A Zr(C) center in cubic C (Fd-3m, No. 227) (total spin moment of 0 μB in the 0 charge state and 1 μB in the -1 charge state) was studied in DD-r²SCAN, where its ΔQ (0/-1) equals 4.43 amu^½ Å and its largest atomic displacement between the 0 and -1 charge states equals 0.43 Å.

the Σ7 (41-50)[0001] symmetric tilt grain boundary in hcp Hf was studied in PBEsol with spin–orbit coupling + Landauer transport (remark: the same calculation in r2SCAN missed its lab check; may include another fault beside the boundary; a lower structure may exist; may depend on the cell's size; the boundary is a wide layer), where its specific resistance (resistance × area) equals 3.04 fΩ m², its average probability of electron reflection equals 60.5 % and its conductance per area from the Landauer formula equals 0.1986 ×10¹⁵ S/m².

the gas-phase abstraction Co(Me-amd)2 + CH3 → Co(CH3NC(CH2)NCH3)(Me-amd) + CH4 (Me-amd: N,N'-dimethylacetamidinate) was studied in ωB97X-D3(BJ) (remark: a ground state's spin is unsure), where its change in entropy from reactants to products at 298 K and 1 bar equals -5.7 J/(mol K) and its ZPE contribution to the enthalpy of reaction equals 3.5 kJ/mol.

a free-standing (111) film of 6 cation layers cut from monoclinic (P21/c) ZrO2 (bare, doped with 2 N for O and 1 O vacancy per 49 Å² cell, dopants in the second cation layer) was studied in r²SCAN+rVV10 (remark: not checked against measurements; includes a lasting rearrangement of the host; includes a move of the O vacancy to the surface; the k-mesh can miss a band edge), where its IE (dopant-side face) equals 6.27 eV, its far-side ionization potential (IP) equals 6.96 eV, its E_vac − E_CBM at the surface near the dopants equals 2.48 eV, its χ (surface far from the dopants) equals 3.17 eV and its theoretical band gap E_g (counting any surface states) equals 3.79 eV.

Within r²SCAN + T-matrix and Boltzmann transport, Pb on In's site in bixbyite In2O3 (Ia-3) (C2-symmetric In site, charge +1, no free-carrier scattering) (remark: this method missed its lab check on dopants that give free carriers; the defect's scattering is probably a little low) is found to have a threshold defect concentration (10% decrease in lattice thermal conductivity κ_lat, 300 K) of 1.3e+20 cm⁻³.

An Al atom (in CH2Al; bonded to C, and to 3 O of the surface) of the adsorbed product of the step O-AlMe2* → O-Al(CH2)* + CH4 (earlier: AlMe3 monomer binds at O-H and loses Me as CH4) on hydroxylated α-Al2O3(0001) (15.3 bridging OH/nm²) (adsorbed at a surface density of 0.73 × 10¹⁴ per cm²) was studied in r²SCAN ΔSCF on r²SCAN+rVV10 geometries (remark: its lab check passed, but had no case like this; its calibration, in a metal, may not carry over; the product may have lower forms), where its Al 2p3/2 binding energy (referenced to the vacuum level of the adsorbate-free surface, calibrated to one measured line) equals 76.66 eV.

Within r²SCAN+rVV10, one cadmium atom on an unsupported 1T-phase HfS2 monolayer with one sulfur vacancy on the upper side (remark: not checked against measurements) is found to have an E_b(top→bottom) through the sheet, referenced to the landing site of 3.59 eV and a bottom-to-top penetration barrier (E_b) from the as-landed adsorbed state of 2.56 eV.

Within r2SCAN, K(i) diffusion in cubic WN (Pm-3m, No. 221) (remark: not checked against measurements) is found to have an E_m (3D) of 3.44 eV and a formation energy of the highest transition state for K migration, referenced to bulk K of 9.89 eV.

Within harmonic transition-state theory on r²SCAN+rVV10//rev-vdW-DF2, Si2H6* → 2 SiH3* at the Ni/Si-terminated NiSi(111) surface covered beforehand by 1.7 CH2CHCH2 per square nanometre (simulation cell of 1.16 nm² in the surface plane) (remark: the same calculation in rev-vdW-DF2 missed its lab check on clean surfaces' barriers; an adsorbed state may be short-lived; it may split as it lands; the saddle has no imaginary mode on a rigid slab; the surface itself rearranges; an earlier saddle may be higher) is found to have a log10 of the forward rate constant in s⁻¹ at 200 °C of 10.5, a log10 of the forward rate constant in s⁻¹ at 300 °C of 10.5 and a log10 of the forward rate constant in s⁻¹ at 400 °C of 10.5.

monoclinic HfO2 (space group P21/c) in which lanthanum substitutes for 12.5% of the cations, filling one by one consecutive cation layers normal to b of the polar phase, and 3.12% of the oxygen sites are left empty to compensate (fully relaxed Hf28La4O62 supercell) was studied in PBEsol (remark: not checked against measurements), where its smallest pseudocubic lattice constant equals 5.177 Å, its intermediate pseudocubic lattice parameter equals 5.204 Å and its longest pseudocubic lattice parameter equals 5.311 Å.

Within RPBE on r²SCAN geometries, solute Mn atoms in hexagonal VN (P-6m2, No. 187) (element-rich limits at μ_i = μ_i(pure element) or where a vacancy formation energy reaches zero, other compounds neglected) (remark: the same calculation in r2SCAN missed its lab check) is found to have an equilibrium activation energy Q for diffusion via V vacancies in the V-rich limit, measured from its lowest-energy site of 6.24 eV and an equilibrium activation energy for diffusion by the V vacancy mechanism, relative to its most stable site (N-rich limit) of 4.29 eV.

a short-circuited Pt(001)/BaTiO3(001)/Pt(001) capacitor with a tetragonal P4mm film (film of 17 cation planes ending in BaO, fcc Pt taking the film's in-plane lattice, abrupt single-domain model, one complete Sr layer replacing the outermost cations at the top interface, top interface at the tail of P) was studied in LDA on r²SCAN+rVV10 geometries (remark: the same calculation in HSE06 missed its lab check), where its Φ_n (P pointing away from the interface) equals 0.69 eV, its electron Schottky barrier height with polarization pointing toward the interface equals 0.87 eV, its hole Schottky barrier height with polarization pointing away from the interface equals 1.09 eV and its hole Schottky barrier height with polarization pointing toward the interface equals 0.91 eV.